Calculated properties

| Formula | Space group | Theory | Shear modulus of elasticity [GPa] | Modulus of elasticity in tension [GPa] |
|---|---|---|---|---|
| Y2Se3S | Pc | DFT (r2SCAN) | 40 | 103 |
| BaGaSn | P3m1 | DFT (r2SCAN) | 30 | 73 |
| rock-salt zirconium monophosphide | - | DFT (r2SCAN) | 84 | 210 |
| HgK2IBr3 | P2_1 | r2SCAN+rVV10 | 6 | 16 |